Simulation summary

Rh (Fm-3m), free-standing 2.28 nm thick (100) film, 12 atomic layers, 300 K, current along [011] by DFT-r2SCAN (remark: not checked against measurements) → ballistic conductance per unit width for a Fermi level shift of -0.2 eV 51.7 G₀/nm, ballistic conductance per unit width for a Fermi level shift of -0.1 eV 52.8 G₀/nm, ballistic conductance per unit width for a Fermi level shift of +0.1 eV 53.1 G₀/nm, ballistic conductance per unit width for a Fermi level shift of +0.2 eV 53.7 G₀/nm
molybdenum disilicide (I4/mmm), isolated 0.59 nm thick (101) slab, 6 atomic planes, both sides ending in Si 0.99 Å above the adjacent Mo plane as cut, ordered Cl overlayer adsorbed on the upper side at 7.4 atoms nm⁻², current in the [1-1-1] direction at 300 K by RPBE on rescaled r2SCAN geometries (remark: not checked against measurements; the adsorbed atoms are so close that they probably repel and overlap) → width-normalised Sharvin conductance GSh/W 2.67 G₀/nm, ballistic Landauer conductance per cross-sectional area G/A 0.346 ×10¹⁵ S/m², ballistic conductance per unit area relative to bulk 2.38, conductivity ratio σ/σ_bulk assuming equal, constant relaxation times 1.46, ballistic conductance relative to the clean film along the same crystal direction 0.582
niobium arsenide (I41md), isolated 1.18 nm thick (001) slab, 8-atomic-layer asymmetric slab, ordered O adsorption on the Nb-terminated top side at 8.3 × 10¹⁴ atoms/cm², 300 K, conduction along the high-conductance in-plane <100> axis by PBEsol + non-self-consistent spin-orbit coupling on rescaled r2SCAN geometries (remark: not checked against measurements) → ballistic conductance per unit width for a Fermi level shift of -0.2 eV 6.69 G₀/nm, ballistic conductance per unit width for a Fermi level shift of -0.1 eV 6.10 G₀/nm, ballistic conductance per unit width for a Fermi level shift of +0.1 eV 4.33 G₀/nm, ballistic conductance per unit width for a Fermi level shift of +0.2 eV 4.56 G₀/nm
copper (Fm-3m), isolated 1.24 nm thick (111) slab, 6 atomic layers thick, top surface covered by an ordered hydrogen overlayer at 9 atoms nm⁻², T = 300 K, current ∥ [1-21] by RPBE on rescaled r2SCAN geometries (remark: not checked against measurements) → ballistic conductance per unit width for a Fermi level shift of -0.2 eV 13.3 G₀/nm, ballistic conductance per unit width for a Fermi level shift of -0.1 eV 13.8 G₀/nm, ballistic conductance per unit width for a Fermi level shift of +0.1 eV 13.4 G₀/nm, ballistic conductance per unit width for a Fermi level shift of +0.2 eV 13.4 G₀/nm
IrAl (Pm-3m), isolated 1.91 nm thick (110) slab, number of atomic layers: 9, T: 300 K, transport axis: [1-10] by PBEsol + non-self-consistent spin-orbit coupling on rescaled r2SCAN geometries (remark: not checked against measurements) → ballistic conductance per unit width for a Fermi level shift of -0.2 eV 6.88 G₀/nm, ballistic conductance per unit width for a Fermi level shift of -0.1 eV 6.30 G₀/nm, ballistic conductance per unit width for a Fermi level shift of +0.1 eV 6.23 G₀/nm, ballistic conductance per unit width for a Fermi level shift of +0.2 eV 6.59 G₀/nm
molybdenum phosphide (P-6m2), isolated 1.13 nm thick (11-20) slab, number of atomic layers: 7, T: 300 K, transport axis: [1-100] by PBEsol on rescaled r2SCAN geometries (remark: not checked against measurements; functionals differ widely on its moments; very sensitive to the Fermi level) → ballistic conductance per unit width for a Fermi level shift of -0.2 eV 6.04 G₀/nm, ballistic conductance per unit width for a Fermi level shift of -0.1 eV 4.66 G₀/nm, ballistic conductance per unit width for a Fermi level shift of +0.1 eV 5.22 G₀/nm, ballistic conductance per unit width for a Fermi level shift of +0.2 eV 5.83 G₀/nm
tantalum (Im-3m), isolated 1.82 nm thick (100) slab, number of atomic layers: 11, T: 300 K, transport axis: [011] by RPBE on rescaled r2SCAN geometries (remark: not checked against measurements) → ballistic conductance per unit width for a Fermi level shift of -0.2 eV 31.5 G₀/nm, ballistic conductance per unit width for a Fermi level shift of -0.1 eV 31.2 G₀/nm, ballistic conductance per unit width for a Fermi level shift of +0.1 eV 23.2 G₀/nm, ballistic conductance per unit width for a Fermi level shift of +0.2 eV 21.3 G₀/nm
iridium (Fm-3m), isolated 1.78 nm thick (111) slab, number of atomic layers: 8, T: 300 K, transport axis: [10-1] by PBEsol on rescaled r2SCAN geometries (remark: not checked against measurements) → ballistic conductance per unit width for a Fermi level shift of -0.2 eV 42.3 G₀/nm, ballistic conductance per unit width for a Fermi level shift of -0.1 eV 40.7 G₀/nm, ballistic conductance per unit width for a Fermi level shift of +0.1 eV 38.4 G₀/nm, ballistic conductance per unit width for a Fermi level shift of +0.2 eV 37.6 G₀/nm
titanium disilicide (Fddd), isolated 2.34 nm thick (001) slab, [1-10] transport at 300 K, thickness of 11 atomic layers, lattice parameters ordered a < b < c by PBEsol on rescaled r2SCAN geometries (remark: not checked against measurements) → ballistic conductance per unit width for a Fermi level shift of -0.2 eV 14.5 G₀/nm, ballistic conductance per unit width for a Fermi level shift of -0.1 eV 13.1 G₀/nm, ballistic conductance per unit width for a Fermi level shift of +0.1 eV 12.4 G₀/nm, ballistic conductance per unit width for a Fermi level shift of +0.2 eV 13.7 G₀/nm
niobium disilicide (P6222), isolated 0.44 nm thick (0001) slab, number of atomic layers: 2, T: 300 K, transport axis: [10-10] by DFT-r2SCAN (remark: not checked against measurements) → ballistic conductance per unit width for a Fermi level shift of -0.2 eV 3.43 G₀/nm, ballistic conductance per unit width for a Fermi level shift of -0.1 eV 4.02 G₀/nm, ballistic conductance per unit width for a Fermi level shift of +0.1 eV 4.38 G₀/nm, ballistic conductance per unit width for a Fermi level shift of +0.2 eV 3.75 G₀/nm
Al3Sc (Pm-3m), free-standing 0.72 nm thick (110) film, 5 atomic layers, both faces Al-terminated, with 4.2 O atoms/nm² adsorbed in an ordered layer on the top face, 300 K, current along [1-10] by PBEsol on rescaled r2SCAN geometries (remark: not checked against measurements) → ballistic conductance per unit width for a Fermi level shift of -0.2 eV 3.47 G₀/nm, ballistic conductance per unit width for a Fermi level shift of -0.1 eV 2.88 G₀/nm, ballistic conductance per unit width for a Fermi level shift of +0.1 eV 2.97 G₀/nm, ballistic conductance per unit width for a Fermi level shift of +0.2 eV 3.16 G₀/nm
gold (Fm-3m), isolated 4.05 nm thick (111) slab, number of atomic layers: 17, T: 300 K, transport axis: [1-21] by DFT-r2SCAN (remark: not checked against measurements) → ballistic conductance per unit width for a Fermi level shift of -0.2 eV 42.2 G₀/nm, ballistic conductance per unit width for a Fermi level shift of -0.1 eV 42.7 G₀/nm, ballistic conductance per unit width for a Fermi level shift of +0.1 eV 43.8 G₀/nm, ballistic conductance per unit width for a Fermi level shift of +0.2 eV 44.0 G₀/nm
cobalt monosilicide (P213), isolated 1.1 nm thick (100) slab, ordered adsorption of 5.2 H atoms per nm² on the upper surface of a film 20 atomic layers thick, both surfaces ending in Co/Si and cut 0.87 Å above the next Co/Si layer, current flow at 300 K along the in-plane <100> direction that conducts better by DFT-r2SCAN (remark: not checked against measurements; magnetic here, unlike the bulk, perhaps spuriously; functionals differ widely on its moments) → ballistic conductance per unit width for a Fermi level shift of -0.2 eV 3.80 G₀/nm, ballistic conductance per unit width for a Fermi level shift of -0.1 eV 3.18 G₀/nm, ballistic conductance per unit width for a Fermi level shift of +0.1 eV 3.23 G₀/nm, ballistic conductance per unit width for a Fermi level shift of +0.2 eV 3.51 G₀/nm
cobalt disilicide (Fm-3m), isolated 1.13 nm thick (110) slab, number of atomic layers: 6, T: 300 K, transport axis: [001] by DFT-r2SCAN (remark: not checked against measurements) → width-normalised Sharvin conductance GSh/W 5.46 G₀/nm, ballistic Landauer conductance per cross-sectional area G/A 0.375 ×10¹⁵ S/m², ballistic conductance per unit area relative to bulk 0.474, conductivity ratio σ/σ_bulk assuming equal, constant relaxation times 0.212
ruthenium aluminide (Pm-3m), isolated 0.63 nm thick (110) slab, 3 atomic layers thick, top surface covered by an ordered chlorine overlayer at 7.9 atoms nm⁻², T = 300 K, current ∥ [1-10] by RPBE on rescaled r2SCAN geometries (remark: not checked against measurements; functionals differ widely on its moments; the adsorbed atoms are so close that they probably repel and overlap) → width-normalised Sharvin conductance GSh/W 4.05 G₀/nm, ballistic Landauer conductance per cross-sectional area G/A 0.489 ×10¹⁵ S/m², ballistic conductance per unit area relative to bulk 0.369, conductivity ratio σ/σ_bulk assuming equal, constant relaxation times 0.251, ballistic conductance relative to the clean film along the same crystal direction 0.559
tungsten (Im-3m), isolated 0.73 nm thick (111) slab, number of atomic layers: 8, T: 300 K, transport axis: [1-21] by PBEsol on rescaled r2SCAN geometries (remark: not checked against measurements; functionals differ widely on its moments) → ballistic conductance per unit width for a Fermi level shift of -0.2 eV 4.29 G₀/nm, ballistic conductance per unit width for a Fermi level shift of -0.1 eV 5.26 G₀/nm, ballistic conductance per unit width for a Fermi level shift of +0.1 eV 6.13 G₀/nm, ballistic conductance per unit width for a Fermi level shift of +0.2 eV 4.94 G₀/nm
palladium silicide (P-62m), isolated 0.65 nm thick (11-20) slab, asymmetric slab of 10 atomic layers, Pd-terminated top surface cut 0.44 Å above the next Pd plane, T = 300 K, transport along [1-100] by PBEsol + non-self-consistent spin-orbit coupling on rescaled r2SCAN geometries (remark: not checked against measurements) → width-normalised Sharvin conductance GSh/W 3.59 G₀/nm, ballistic Landauer conductance per cross-sectional area G/A 0.432 ×10¹⁵ S/m², ballistic conductance per unit area relative to bulk 1.26, conductivity ratio σ/σ_bulk assuming equal, constant relaxation times 0.819
Ru (P63/mmc), free-standing 0.43 nm thick (0001) film, 2 atomic layers, 300 K, current along [11-20] by PBEsol on rescaled r2SCAN geometries (remark: not checked against measurements) → ballistic conductance per unit width for a Fermi level shift of -0.2 eV 9.84 G₀/nm, ballistic conductance per unit width for a Fermi level shift of -0.1 eV 9.61 G₀/nm, ballistic conductance per unit width for a Fermi level shift of +0.1 eV 9.53 G₀/nm, ballistic conductance per unit width for a Fermi level shift of +0.2 eV 12.3 G₀/nm
molybdenum (Im-3m), isolated 0.73 nm thick (111) slab, 8 atomic layers thick, top surface covered by an ordered hydrogen overlayer at 5.8 atoms nm⁻², T = 300 K, current ∥ [1-21] by DFT-r2SCAN (remark: not checked against measurements) → width-normalised Sharvin conductance GSh/W 4.96 G₀/nm, ballistic Landauer conductance per cross-sectional area G/A 0.527 ×10¹⁵ S/m², ballistic conductance per unit area relative to bulk 0.442, conductivity ratio σ/σ_bulk assuming equal, constant relaxation times 0.138, ballistic conductance relative to the clean film along the same crystal direction 0.683
tantalum phosphide (I41md), isolated 1.71 nm thick (001) slab, 12 atomic planes, different top and bottom terminations (top: Ta), 300 K, current flow in the better-conducting in-plane ⟨100⟩ direction by PBEsol + non-self-consistent spin-orbit coupling on rescaled r2SCAN geometries (remark: not checked against measurements; functionals differ widely on its moments) → ballistic conductance per unit width for a Fermi level shift of -0.2 eV 10.5 G₀/nm, ballistic conductance per unit width for a Fermi level shift of -0.1 eV 11.0 G₀/nm, ballistic conductance per unit width for a Fermi level shift of +0.1 eV 8.61 G₀/nm, ballistic conductance per unit width for a Fermi level shift of +0.2 eV 6.79 G₀/nm
nickel monoaluminide (Pm-3m), isolated 1.07 nm thick (111) slab, thickness 13 atomic layers, two Al-terminated surfaces, plus an ordered top-side H adlayer, areal density 7.1 at./nm², T = 300 K, I ∥ [10-1] by DFT-r2SCAN (remark: not checked against measurements) → width-normalised Sharvin conductance GSh/W 10.5 G₀/nm, ballistic Landauer conductance per cross-sectional area G/A 0.758 ×10¹⁵ S/m², ballistic conductance per unit area relative to bulk 0.738, conductivity ratio σ/σ_bulk assuming equal, constant relaxation times 0.544, ballistic conductance relative to the clean film along the same crystal direction 1.11
PtAl (P213), free-standing 1.72 nm thick (110) film, 30 atomic layers, both faces Al-terminated and cut 0.65 Å above the next Al/Pt layer, 300 K, current along [1-10] by RPBE on rescaled r2SCAN geometries (remark: not checked against measurements) → width-normalised Sharvin conductance GSh/W 8.28 G₀/nm, ballistic Landauer conductance per cross-sectional area G/A 0.367 ×10¹⁵ S/m², ballistic conductance per unit area relative to bulk 1.62, conductivity ratio σ/σ_bulk assuming equal, constant relaxation times 1.26
nickel disilicide (Fm-3m), isolated 0.62 nm thick (111) slab, 6 atomic planes, both sides ending in Si 0.78 Å above the adjacent Ni plane as cut, ordered O overlayer adsorbed on the upper side at 8 atoms nm⁻², current in the [1-21] direction at 300 K by DFT-r2SCAN (remark: not checked against measurements) → width-normalised Sharvin conductance GSh/W 3.08 G₀/nm, ballistic Landauer conductance per cross-sectional area G/A 0.383 ×10¹⁵ S/m², ballistic conductance per unit area relative to bulk 0.671, conductivity ratio σ/σ_bulk assuming equal, constant relaxation times 0.516
osmium (P63/mmc), isolated 1.9 nm thick (10-10) slab, 16-atomic-layer slab, Os termination on both sides, each cut 0.79 Å above the adjacent layer, 300 K, current ∥ [1-210] by PBEsol + non-self-consistent spin-orbit coupling on rescaled r2SCAN geometries (remark: not checked against measurements; functionals differ widely on its moments) → width-normalised Sharvin conductance GSh/W 26.6 G₀/nm, ballistic Landauer conductance per cross-sectional area G/A 1.09 ×10¹⁵ S/m², ballistic conductance per unit area relative to bulk 0.964, conductivity ratio σ/σ_bulk assuming equal, constant relaxation times 0.725
cobalt aluminide (Pm-3m), isolated 0.42 nm thick (100) slab, 3 atomic planes, both outermost planes Al, [011] transport at 300 K by r2SCAN on rescaled PBEsol geometries (remark: not checked against measurements) → ballistic conductance per unit width for a Fermi level shift of -0.2 eV 4.95 G₀/nm, ballistic conductance per unit width for a Fermi level shift of -0.1 eV 5.07 G₀/nm, ballistic conductance per unit width for a Fermi level shift of +0.1 eV 5.12 G₀/nm, ballistic conductance per unit width for a Fermi level shift of +0.2 eV 5.54 G₀/nm
cobalt (Fm-3m), isolated 2.2 nm thick (111) slab, number of atomic layers: 11, T: 300 K, transport axis: [1-21] by r2SCAN on rescaled PBEsol geometries (remark: not checked against measurements) → ballistic conductance per unit width for a Fermi level shift of -0.2 eV 31.0 G₀/nm, ballistic conductance per unit width for a Fermi level shift of -0.1 eV 31.0 G₀/nm, ballistic conductance per unit width for a Fermi level shift of +0.1 eV 31.2 G₀/nm, ballistic conductance per unit width for a Fermi level shift of +0.2 eV 31.9 G₀/nm